Calculated properties

- free-standing pristine monolayer 1H-WSe2, in a periodic sheet of 81 atoms: r2SCAN+rVV10 total spin moment M$_s$ 0.00 μB, radius of the widest straight channel through the sheet (to the nuclei) 1.91 Å
- regular Si-Si bond near the interface of SiO2 on Si(001) under 1.5% biaxial tension, 1.5 Å inside Si, measured from interface 1, 1 O + 3 Si bonded: HSE06 hybrid DFT (remark: one site in one model) total spin magnetization in charge state +2 0.00 μB, shortest Si-Si distance across the vacancy in charge state +2 3.70 Å
- O vacancy with 2 H added, near the interface between amorphous SiO$_2$ and the amorphous InGaZnO$_4$ beneath it (model 2), 1.7 Å from interface 1 on the amorphous SiO$_2$ side: HSE06 hybrid DFT (remark: one site in one model; the passivant doesn't stay bonded at the defect; its depth differs with its charge) total spin magnetization in charge state +3 1 μB, Hirshfeld spin population of the most spin-polarized atom, Si, charge state +3 0.35 μB
- interstitial C near the interface of SiO$_2$ on the polar faces of 4H-SiC, 1.0 Å into the amorphous SiO2 from interface 1, the Si face, (0001), of 4H-SiC against SiO2, bonded to 1 H + 1 O + 1 Si at charge +2, bonded to 1 O + 3 Si at charge -2: HSE06 hybrid DFT (remark: one site in one model; the defect moves or rebonds away from this site) total spin magnetization in charge state 0 0.00 μB, d$_{min}$ of the C atom (bond to H, q = 0) 1.098 Å, IAO charge of the C atom, charge state 0 -0.56 e
- H-decorated O vacancy near the interface of amorphous Al$_2$O$_3$ on amorphous In$_3$GaZn$_2$O$_8$, 0.4 Å from interface 1 on the amorphous In$_3$GaZn$_2$O$_8$ side: HSE06 hybrid DFT (remark: one site in one model) total spin magnetization in charge state +1 0.00 μB, d$_{min}$ of the H atom (bond to Ga, q = +1) 1.637 Å, IAO charge of the H atom, charge state +1 -0.29 e
- S-decorated O vacancy near the interface of amorphous HfO$_2$ on amorphous In$_2$O$_3$, 2.0 Å from interface 1 on the amorphous HfO$_2$ side: HSE06 hybrid DFT (remark: one site in one model) total spin magnetization in charge state +4 0.00 μB, d$_{min}$ of the S atom (bond to O, q = +4) 1.58 Å, IAO charge of the S atom, charge state +4 0.92 e
- Si dangling bond (backed by three N) near the interface of SiO2 on Si3N4, 2.0 Å from interface 1 on the amorphous Si$_3$N$_4$ side: HSE06 hybrid DFT (remark: one site in one model) total spin magnetization in charge state 0 1 μB, d$_{min}$ of the Si atom (bond to N, q = 0) 1.719 Å, IAO charge of the Si atom, charge state 0 1.12 e, Hirshfeld spin population of the most spin-polarized atom, Si, charge state 0 0.65 μB
- F on Se's site in free-standing monolayer 1T-PtSe2: HSE06 hybrid DFT (remark: may be a broken-symmetry spin state; such sites, shapes and spins missed their lab check) M$_{tot}$ (spin only, q = -1) 0.0 μB
- N-decorated O vacancy near the interface of amorphous Al$_2$O$_3$ on amorphous InGaZnO$_4$, 2.5 Å from interface 2 on the amorphous InGaZnO$_4$ side: HSE06 hybrid DFT (remark: one site in one model) total spin magnetization in charge state +1 0.00 μB, d$_{min}$ of the N atom (bond to O, q = +1) 1.44 Å, IAO charge of the N atom, charge state +1 -0.52 e
- Si dangling bond (backed by two Ge and one Si) with added SH near the interface of HfO2/SiO2 on Si0.75Ge0.25(001) strained to Si, 0.6 Å into Si$_{0.75}$Ge$_{0.25}$ from interface 4, the lower-side (001) Si$_{0.75}$Ge$_{0.25}$–SiO$_2$ interface: HSE06 hybrid DFT (remark: one site in one model) total spin magnetization in charge state 0 0.00 μB
- Ge vacancy near the pseudomorphic Si$_{0.75}$Ge$_{0.25}$/Si(001) interface, 7.6 Å from interface 1 on the Si$_{0.75}$Ge$_{0.25}$ side, at a site with 2 Ge and 2 Si nearest neighbours: HSE06 hybrid DFT (remark: one site in one model) total spin magnetization in charge state -1 1 μB, d$_{min}$(Si-Ge) across the vacancy, q = -1 2.79 Å, Hirshfeld spin population of the most spin-polarized atom, Si, charge state -1 0.33 μB
- Se vacancy near the interface of amorphous HfO2 on monolayer WSe2, 1.6 Å deep in single-layer WSe$_2$ (interface 2), W-coordinated site, CN = 3: HSE06+D3(BJ) (remark: one site in one model) total spin magnetization in charge state -1 1 μB, shortest W-W distance across the vacancy in charge state -1 2.93 Å, Hirshfeld spin population of the most spin-polarized atom, W, charge state -1 0.57 μB
- SiO$_2$ on Si$_{0.75}$Ge$_{0.25}$(110) with the in-plane lattice parameter of the Si$_{0.75}$Ge$_{0.25}$ fixed to that of Si, Si dangling bond (backed by three Si, a centre of the Pb family) with added H near the interface, 1.0 Å from interface 1 on the Si$_{0.75}$Ge$_{0.25}$ side: HSE06 hybrid DFT (remark: one site in one model) total spin magnetization in charge state 0 0.00 μB
- interstitial H near SiO$_2$-covered polar faces of GaN, depth 4.8 Å in GaN from interface 2 (N-polar (000-1) GaN/SiO$_2$), q = +1: bonded to 1 N, q = -1: bonded to 3 Ga: HSE06 hybrid DFT (remark: one site in one model) total spin magnetization in charge state +1 0.00 μB, d$_{min}$ of the H atom (bond to N, q = +1) 1.005 Å, IAO charge of the H atom, charge state +1 0.24 e
- interstitial Mo in 42% H a-SiC:H, net charge 0, mean of the cells: r2SCAN meta-GGA (remark: the glass is a bond-switching model) net spin moment at the initial site of the migration path 0 μB, distance from Mo to its nearest atom at the start of migration 1.70 Å, network deformation energy of the glass in the initial configuration of the diffusion hop 5.05 eV
- O vacancy in the vicinity of the a-SiO$_2$/a-Al$_2$O$_3$ interface, 3-coordinated site (all Al) in amorphous Al$_2$O$_3$, 4.4 Å away from interface 1: HSE06 hybrid DFT (remark: one site in one model) total spin magnetization in charge state +2 0.00 μB, shortest Al-Al distance across the vacancy in charge state +2 2.86 Å
- an O vacancy near the interface of amorphous Al2O3 on amorphous InGa3Zn2O8, 4.0 Å into the amorphous InGa3Zn2O8 from interface 1, at a site bonded to 2 Ga + 1 In: HSE06 hybrid DFT (remark: one site in one model) total spin magnetization in charge state +1 1 μB, shortest Ga-Ga distance across the vacancy in charge state +1 3.19 Å, Hirshfeld spin population of the most spin-polarized atom, Ga, charge state +1 0.34 μB
- Si dangling bond (backed by two Si and one O) with B in place of the Si near the interface of HfO2/SiO2 on Si(001), depth 0.6 Å in the Si, upper (001) face against SiO$_2$, interface 1: HSE06 hybrid DFT (remark: one site in one model) total spin magnetization in charge state 0 0.00 μB, d$_{min}$ of the B atom (bond to O, q = 0) 1.356 Å, IAO charge of the B atom, charge state 0 0.03 e
- a Ga dangling bond (backed by three As) with Si in place of the Ga near the interface of Al2O3 on In0.5Ga0.5As(110), 0.8 Å into the In0.5Ga0.5As from interface 2, the lower (110) face of In0.5Ga0.5As against Al2O3: HSE06 hybrid DFT (remark: one site in one model) total spin magnetization in charge state 0 0.00 μB, d$_{min}$ of the Si atom (bond to As, q = 0) 2.442 Å, IAO charge of the Si atom, charge state 0 0.02 e
- an adatom of Al on free-standing monolayer 1T-SnSe2: HSE06 hybrid DFT (remark: a carrier spreads over the cell; such sites, shapes and spins missed their lab check) M$_{tot}$ (spin only, q = 0) 1 μB, minimum Al–Se distance for defect charge 0 2.38 Å, Bader charge of Al for the defect in charge state 0 2.12 e
- N-decorated O vacancy near the interface of amorphous HfO$_2$ on amorphous InGaZn$_4$O$_7$, 6.7 Å from interface 1 on the amorphous InGaZn$_4$O$_7$ side: HSE06 hybrid DFT (remark: one site in one model) total spin magnetization in charge state +2 1 μB, d$_{min}$ of the N atom (bond to O, q = +2) 1.364 Å, IAO charge of the N atom, charge state +2 -0.35 e, Hirshfeld spin population of the most spin-polarized atom, N, charge state +2 0.60 μB
- nitrogen adatom on free-standing single-layer phosphorene: HSE06 hybrid DFT (remark: the same atoms are lower as another defect; such sites, shapes and spins missed their lab check) M$_{tot}$ (spin only, q = +1) 0.0 μB, minimum N–P distance for defect charge +1 1.63 Å, vertical height of N above the outermost atomic layer of the monolayer, charge state +1 0.59 Å, Bader charge of N for the defect in charge state +1 -2.01 e, M$_{tot}$ (spin only, q = 0) 1 μB, minimum N–P distance for defect charge 0 1.60 Å
- O vacancy near the monoclinic-HfO$_2$(001)/amorphous-SiO$_2$ interface, in monoclinic HfO$_2$, 0.8 Å from interface 2, at a 2-Hf coordinated site: HSE06 hybrid DFT (remark: one site in one model) total spin magnetization in charge state -1 1 μB, shortest Hf-Hf distance across the vacancy in charge state -1 3.16 Å, Hirshfeld spin population of the most spin-polarized atom, Hf, charge state -1 0.47 μB
- an O vacancy near the interface of amorphous Al2O3 on bixbyite In2O3(001), 1.9 Å into the amorphous Al2O3 from interface 2, at a site bonded to 3 Al: HSE06 hybrid DFT (remark: one site in one model) total spin magnetization in charge state +1 1 μB, shortest Al-Al distance across the vacancy in charge state +1 2.82 Å, Hirshfeld spin population of the most spin-polarized atom, Al, charge state +1 0.37 μB
- silicon vacancy (V_Si) in the vicinity of the Si(001)-Si$_3$N$_4$ interface, 3.8 Å into the Si from interface 2, Si coordination 4: HSE06 hybrid DFT (remark: one site in one model) total spin magnetization in charge state +2 0.00 μB, shortest Si-Si distance across the vacancy in charge state +2 2.61 Å
- H interstitial near the Si$_4$O$_5$N$_2$–Si(001) interface, Δz = 0.9 Å into Si from interface 1, 1 N bonded in the +1 state, 1 Si in the -1 state: HSE06 hybrid DFT (remark: one site in one model; its depth differs with its charge) total spin magnetization in charge state +1 0.00 μB, d$_{min}$ of the H atom (bond to N, q = +1) 1.034 Å, IAO charge of the H atom, charge state +1 0.33 e
- F on O's site in free-standing monolayer SnO: HSE06 hybrid DFT (remark: such sites, shapes and spins missed their lab check) M$_{tot}$ (spin only, q = +1) 0.0 μB, minimum F–Sn distance for defect charge +1 2.21 Å, Bader charge of F for the defect in charge state +1 -0.83 e, M$_{tot}$ (spin only, q = 0) 1 μB, minimum F–Sn distance for defect charge 0 2.21 Å, Bader charge of F for the defect in charge state 0 -0.85 e
- Re on Ti's site in free-standing monolayer TiS3: HSE06 hybrid DFT (remark: such sites, shapes and spins missed their lab check) M$_{tot}$ (spin only, q = +1) 0.0 μB, minimum Re–S distance for defect charge +1 2.43 Å, Bader charge of Re for the defect in charge state +1 1.29 e, M$_{tot}$ (spin only, q = -1) 0.0 μB, minimum Re–S distance for defect charge -1 2.36 Å, Bader charge of Re for the defect in charge state -1 1.13 e
- O vacancy near the o-Hf$_{0.5}$Zr$_{0.5}$O$_2$(100)/a-SiO$_2$ interface, 2-coordinated site (all Si) in amorphous SiO$_2$, 3.0 Å away from interface 1: HSE06 hybrid DFT (remark: one site in one model) total spin magnetization in charge state 0 0.00 μB, shortest Si-Si distance across the vacancy in charge state 0 2.39 Å
- S at the Ge site of monolayer GeS in its puckered, phosphorene-type phase (free-standing): HSE06 hybrid DFT (remark: the same atoms are lower as another defect; such sites, shapes and spins missed their lab check) M$_{tot}$ (spin only, q = +2) 0.0 μB, M$_{tot}$ (spin only, q = +1) 1 μB, M$_{tot}$ (spin only, q = 0) 0.0 μB, M$_{tot}$ (spin only, q = -1) 1 μB, M$_{tot}$ (spin only, q = -2) 0.0 μB
- interstitial H near the interface of Si$_{0.5}$Ge$_{0.5}$ on Si(001) with the Si$_{0.5}$Ge$_{0.5}$ coherently strained, Δz = 6.8 Å into Si from interface 1, 2 Si bonded in the +1 state, 1 Si in the -1 state: HSE06 hybrid DFT (remark: one site in one model) total spin magnetization in charge state 0 1 μB, d$_{min}$ of the H atom (bond to Si, q = 0) 1.625 Å, IAO charge of the H atom, charge state 0 -0.11 e, Hirshfeld spin population of the most spin-polarized atom, Si, charge state 0 0.17 μB
- atomic selenium (one atom) on a freestanding monolayer h-BN nanosheet with a single B-site vacancy, permeation TS: RPBE-D3(0) on r2SCAN+rVV10 geometries total spin moment M$_s$ 1 μB